Task: estimate the r²SCAN result for monoclinic Hf₂NbTiCr₂N₆ (C2) (remark: doubtful: the cell and its end members may not have kept one structure).
Answer: mixing enthalpy with respect to Imm2 CrTiHfN₃ and Imm2 CrNbHfN₃ -1.338 meV/atom